{"compound": "Cl6Mg2Zn", "space_group": "#12", "system": "free-standing 2D crystal, 1L nanosheet", "method": "PBE+D3(BJ)", "EA [eV]": 2.97}
{"compound": "C5GeSi5Sn", "space_group": "#8", "system": "neutral antisite Ge on the Si sublattice (GeSi) (next to 3 C and 1 Ge), vs. pure elements, 36 atoms/cell", "method": "PBE+D3(BJ)", "remark": "doubtful: it includes the strain energy of another functional's geometry", "E_f [eV]": 0.78}
{"compound": "Hf2MgO5", "space_group": "#63", "method": "MACE-MPA-0 (machine-learned potential)", "lowest q = 0 optical phonon frequency ν_opt (minus sign if imaginary) [cm^-1]": 61.39}
{"compound": "Al2In6STe7", "space_group": "#38", "method": "HSE06", "theoretical electronic band gap [eV]": 0.42}
{"compound": "Ge3N16Si9", "space_group": "#1", "system": "neutral vacant N site (VN) (site 8 of 16), vs. pure elements, 28 atoms/cell", "method": "PBEsol", "remark": "doubtful: it includes the strain energy of another functional's geometry", "E_f [eV]": 5.31}
{"compound": "HgSe2Zn", "space_group": "#186", "method": "PBEsol", "compression modulus [GPa]": 56}
{"compound": "rock-salt KCl", "space_group": "Fm-3m", "system": "(001) surface, 15.6 Å film", "method": "PBE0@PBE", "theoretical Eg^dir [eV]": 7.051, "expt.": "bulk KCl (Fm-3m): band gap = 8.7 eV"}
{"compound": "S7SeSn4", "space_group": "#156", "method": "HSE06", "theoretical largest energy gap near the Fermi level [eV]": 1.395, "theoretical gap between the highest occupied and lowest unoccupied levels [eV]": 1.395}
{"compound": "CoCu2", "space_group": "#225", "system": "(311) surface, d_slab = 4.9 Å", "method": "MACE-MPA-0 (machine-learned potential)", "specific surface energy [J/m2]": 0.30}
{"compound": "SSeSi", "space_group": "#156", "method": "LDA", "theoretical Eg^dir [eV]": 1.340}
{"compound": "CNb2S MAX phase", "system": "O at the C position (OC), 1 of 8 replaced", "method": "PBEsol", "ΔE_sub [eV]": -0.99}
{"compound": "LiSr2ReO6", "space_group": "I4/m", "method": "PBE", "remark": "doubtful: it includes the strain energy of another functional's geometry", "E_form [eV/atom]": -2.45}